HSE06 on r2SCAN geometries (VASP) run on BP (space group F-43m), As on B's site at the coherent twin boundary on (111), a rotation twin, charge 0, relative to its site in the bulk (remark: not checked against measurements) finished: site energy E_site in hexagonal (ABA) stacking at a distance of 1.0 Å from the central plane of the fault in the anion-face direction = 0.198 eV, relative energy of the site with local cubic stacking 1.6 Å from the fault midplane on the cation-face side = -0.051 eV
PBEsol on rescaled r2SCAN geometries (VASP) run on cubic gallium phosphide (GaP) (space group F-43m), Cu in an interstitial site at the coherent twin boundary with (111) twin plane, a rotation twin, charge +1, relative to its lowest site in the bulk on the polar fault's lower-energy side (remark: not checked against measurements; uncertain by about 0.005 eV from the potential step across the fault) finished: relative energy of the site coordinated by 4 P, 2.8 Å from the fault centre towards the anion-terminated face = -0.019 eV
RPBE on rescaled r2SCAN geometries (VASP) run on cubic gold (Au) (space group Fm-3m), Se replacing Au at the coherent twin interface with (111) twin plane, relative to its site in the bulk (remark: not checked against measurements; a lower structure may be missing) finished: site energy at 0.0 Å from the fault center (hexagonal stacking) = -0.035 eV, relative energy of the site with local cubic stacking at a distance of 2.4 Å from the middle of the fault = -0.037 eV
r2SCAN (VASP) run on SiC (space group F-43m), S on Si's site at the intrinsic stacking fault on (111), charge 0, relative to its site in the bulk (remark: not checked against measurements; a lower structure may be missing) finished: E_site at d = 0.3 Å from the fault center (cation-face side, hexagonal layer) = 0.060 eV, site energy E_site in hexagonal (ABA) stacking at a distance of 2.2 Å from the central plane of the fault in the anion-face direction = 0.123 eV, relative energy of the site with local cubic stacking 2.8 Å from the fault midplane on the cation-face side = 0.087 eV, site energy at 4.7 Å from the fault center toward the anion face (cubic stacking) = 0.028 eV, site energy at 12.3 Å from the fault center toward the anion face (cubic stacking) = 0.001 eV